Computed values

Ti8FeRuPd2 (I4/mmm) was studied in HSE06, where its formation energy from the elements equals -0.4 eV atom⁻¹.